1. vitreous GeS₂, reaction S-S + NH3 → S-NH2 + H-S of one molecule with one S-S bond, at one 2.05 Å bond picked for a low transition state and for a low product, with the attacked S bonded to 1 S and 1 Ge, and the leaving S to 1 S and 1 Ge at an angle of 104° to the bond, at the transition state: r2SCAN+rVV10 (remark: a learned potential made the glass; other bonds change too) imaginary frequency ν‡ with the rest of the glass network frozen 80 cm⁻¹, S···S separation between the attacked centre and the departing atom 2.04 Å, S···N separation of the attacked centre and the guest molecule's N 2.84 Å, r(N_mol···H_transferred) 4.37 Å, distance between the leaving-group sulfur and the transferring hydrogen 1.37 Å
2. carbon-doped oxide (SiCOH) with one CH3 per Si (amorphous Si₂₂C₂₂O₃₃H₆₆ model), reaction Si-CH3 + H2S → Si-SH + CH4 of one molecule with one Si-CH3 bond, at one 1.84 Å bond picked as typical, with the attacked Si bonded to O at 1.63, O at 1.63, O at 1.63 and C at 1.84 Å, and the leaving C to 3 H and 1 Si at angles of 111°, 111° and 111° to the bond, at the transition state: r2SCAN+rVV10 (remark: the glass is a bond-switching model) imaginary frequency ν‡ with the rest of the glass network frozen 395 cm⁻¹, distance of the departing carbon atom from the attacked silicon atom 2.18 Å, Si···S separation of the attacked centre and the guest molecule's S 2.61 Å, r(S_mol···H_transferred) 1.91 Å, distance between the leaving-group carbon and the transferring hydrogen 1.23 Å
3. a-SiBCN (8 at.% H, Si₂₈B₂₄N₅₄C₈H₁₀ supercell), reaction B-C + HBr → B-Br + H-C of one molecule with one B-C bond, at one 1.57 Å bond picked as typical, with the attacked B bonded to 2 N and 1 C, and the leaving C to 2 B and 2 Si at angles of 108°, 113° and 114° to the bond, at the transition state: r2SCAN+rVV10 (remark: the glass is a bond-switching model; other bonds change too) imaginary frequency ν‡ with the rest of the glass network frozen 829 cm⁻¹, distance of the departing carbon atom from the attacked boron atom 1.76 Å, B···Br separation of the attacked centre and the guest molecule's Br 2.17 Å, r(Br_mol···H_transferred) 1.74 Å, distance between the leaving-group carbon and the transferring hydrogen 1.44 Å
4. amorphous GeSe2, reaction Ge-Se + HCl → Ge-Cl + H-Se of one molecule with one Ge-Se bond, at one 2.36 Å bond picked as typical, with the attacked Ge bonded to 4 Se, and the leaving Se to 2 Ge at an angle of 102° to the bond, at the transition state: r2SCAN+rVV10 (remark: a learned potential made the glass) imaginary frequency ν‡ with the rest of the glass network frozen 315 cm⁻¹, distance of the departing selenium atom from the attacked germanium atom 2.57 Å, Ge···Cl separation of the attacked centre and the guest molecule's Cl 2.67 Å, r(Cl_mol···H_transferred) 1.80 Å, distance between the leaving-group selenium and the transferring hydrogen 1.58 Å
5. silicon-rich hydrogenated amorphous silicon nitride (SiN:H) with 13% H (modelled as Si52N56H16), reaction Si-Si + HCl → Si-Cl + H-Si of one molecule with one Si-Si bond, at one 2.43 Å bond picked for a low transition state, with the attacked Si bonded to 3 N and 1 Si, and the leaving Si to 1 H, 2 N and 1 Si at angles of 106°, 110° and 117° to the bond, at the transition state: r2SCAN+rVV10 (remark: the glass is a bond-switching model; the highest of 2 saddles; the attacked bond doesn't fully break; a higher saddle may lie on the way) imaginary frequency ν‡ with the rest of the glass network frozen 831 cm⁻¹, Si···Si separation between the attacked centre and the departing atom 2.71 Å, Si···Cl separation of the attacked centre and the guest molecule's Cl 3.55 Å, r(Cl_mol···H_transferred) 1.74 Å, distance between the leaving-group silicon and the transferring hydrogen 1.85 Å